ZrTa2C [Cmmm] | DFT-LDA (remark: doubtful: it includes the strain energy of another functional's geometry) | enthalpy of formation: -0.42 eV per atom
CaMg2SbAs [No. 156] | r²SCAN | enthalpy of formation: -0.99 eV per atom
chalcopyrite CdGeP2 [No. 122] | HSE | enthalpy of formation: -0.17 eV per atom; vs lab value: formation enthalpy -97.2 kJ/mol
Cs2ZnF5 [No. 123] | r2SCAN+SOC | enthalpy of formation: -2.52 eV per atom